DFT results

## Y2MgTe4 (space group R-3m), element: Te
r2SCAN+rVV10 results
surface tellurium vacancy formation energy: 3.68 eV

## Lu6Y4Te15 (space group R-3c)
r2SCAN+D4 results
surface tellurium vacancy formation energy: 3.60 eV

## tetragonal AgAlTe2 (silver aluminum telluride) (space group I-42d)
r2SCAN+rVV10 results
surface tellurium vacancy formation energy: 1.50 eV

## rhombohedral AlSiTe (space group R-3m), element: Te
r2SCAN+D4 results
surface tellurium vacancy formation energy: 3.12 eV